Within HSE06 with spin-orbit coupling, Sn₂PoTe (P4/mmm, No. 123) is found to have a bandgap calculated using HSE06 with SOC of 0.00 eV, a signed inversion gap at the HSE06 level (positive if normal, negative if inverted) of -0.64 eV and a topological energy gap from the HSE06 hybrid functional of 0.00 eV. Within r2SCAN+rVV10, VNbUO₈ (P1̄, No. 2) is found to have a density of 5.78 g cm⁻³, an energy relative to competing phases of 53 meV atom⁻¹ and an atomization energy per atom of 6.55 eV per atom. Within DFT-r2SCAN, Ca2Al7Si (P4mm) is found to have a volume of 20.6 Å³/atom. Within PBE0, Nb₂LiNaO₆ (R3, No. 146) is found to have a calculated direct gap Eg^dir of 5.60 eV and a density of 4.55 g cm⁻³.